Computed values

When Cr on Hf's site in monoclinic HfO2 [P21/c] is calculated with DD-RSH-CAM (remark: less sure for a partly filled d or f shell; this method missed its lab check), the (1-/2-) charge transition level above the VBM is 5.08 eV and the (1-/2-) charge transition level below the CBM is 1.70 eV.